We ran PBE0-D3(BJ) on gaseous VF3 and found that its minimum V-F distance from the central atom to a ligand is 1.733 angstrom, its longest center-to-ligand V-F distance is 1.749 angstrom, its IAO partial charge of the central V atom is 1.57 e and its atoms-in-molecules (AIM) charge of the central V atom is 1.98 e.